Computed values

When interstitial H (charge -1) in amorphous InGaZnO4 quenched at 3 K/ps is calculated with r²SCAN (remark: not checked against measurements; a learned potential made the glass; without the cell's charged background, about 0.2 eV higher per unit of positive charge; with the core hole its sign may differ; most sites include a lasting rearrangement of the glass; most sites probably have a lower form), the ΔBE(O 1s) (initial state, with defect minus without for the same atoms, mean over O at r ≤ 4 Å from the defect, 31-site average) is -0.09 eV, the initial-state O 1s binding energy shift (averaged over O atoms within 4 Å of the defect, relative to the same atoms in the defect-free structure, minimum of 31 sites) is -0.27 eV and the defect-induced change in the average initial-state 1s binding energy of the same oxygen atoms within 4 Å of the defect (maximum across 31 sites) is 0.15 eV.
We ran HSE06 on r2SCAN geometries on the recoil ejection of SiBr from the surface of initially clean asymmetric-dimer Si(100)-p(2×2) with Br added to a coverage of 1.7 × 10¹⁴ atoms/cm² (whole SiBr group kicked along the outward surface normal, 3 Si–Si bonds to the surface, group's Si atom 2.08 Å below the topmost atom, 1.18 nm² cell, 0 K) (remark: the same calculation in r2SCAN missed its lab check on differences between elements' cohesive energies) and found that its frozen-geometry removal energy E_rem of neutral SiBr is 6.12 eV.
We ran HSE on In on Al's site near the interface of Al2O3 on As-terminated In0.5Ga0.5As(001) (0.4 Å deep in a-Al2O3 from interface 1 (top As-terminated (001) surface of In0.5Ga0.5As), 4-fold O-coordinated site) (remark: one site in one model) and found that its total spin moment in charge state 0 is 0.00 Bohr magnetons, its In–O bond length, the shortest bond of the In atom, in charge state 0 is 2.055 Å and its intrinsic atomic orbital charge, In atom, q = 0 is 0.96 e.
We ran rev-vdW-DF2 on Sb_6 on bare Ge(100)-p(2×2) with tilted (buckled) dimers (putative global minimum, unreacted with the surface) (remark: the same calculation in r2SCAN+rVV10 missed its lab check; may include a change of the surface itself; the intact adatom is only metastable) and found that its per-atom dissociation energy of the supported cluster into isolated adatoms is 0.43 eV and its reaction energy for cluster(N) → cluster(N−1) + isolated adatom, all adsorbed is 1.05 eV.
When O interstitial near the amorphous HfO2/amorphous Al2O3 interface (0.1 Å deep in amorphous Al2O3 measured from interface 2, 0 state with 1 Al, 2 Hf and 1 O neighbours, -2 state with 1 Al and 2 Hf neighbours) is calculated with r²SCAN (remark: one site in one model; not converged with the cell's size; the same calculation in HSE06 missed its lab check), the effective correlation energy U_eff at charge state -1 is -0.16 eV.
We ran HSE on a complex of substitutional Sr on the Hf site and the Li interstitial in monoclinic HfO2 (net spin moment: 1 μB for charge 0, 0 μB for charge -1, metastable defect configuration for charge -1) (remark: one charge is never the lowest (negative U); from an extrapolated curve; such values missed their lab check) and found that its E_rel (q = 0, from the q = -1 geometry) is 1.31 eV and its Huang-Rhys parameter for charge state 0, from the relaxed geometry of charge state -1 is 49.
When the reaction PFO* → PF* + O* on Rh(100) is calculated with rev-vdW-DF2 (remark: this method missed its lab check), the ETS − EIS, with the adsorbed reactant as initial state is 1.14 eV.
We ran r2SCAN+rVV10 on a freestanding GaN thin film with (10-10) orientation and 6 cation layers derived from the wurtzite structure (P63mc) (p(2×1) cell, clean slab) (remark: not checked against measurements) and found that its mean cation q_Bader (cation layer 1 from the surface, two-face average) is 1.57 e, its mean cation q_Bader (cation layer 2 from the surface, two-face average) is 1.61 e and its mean cation q_Bader (cation layer 3 from the surface, two-face average) is 1.62 e.